We ran r²SCAN on the Mössbauer hyperfine parameters of 193Ir in Sn6Ir4Y (I-42m, No. 121) and found that its Ir Mössbauer ΔEQ is -1.20 mm/s, its Vzz at the Ir nucleus is -7.56 ×10²¹ V/m² and its asymmetry parameter of the electric field gradient at Ir is 0.42.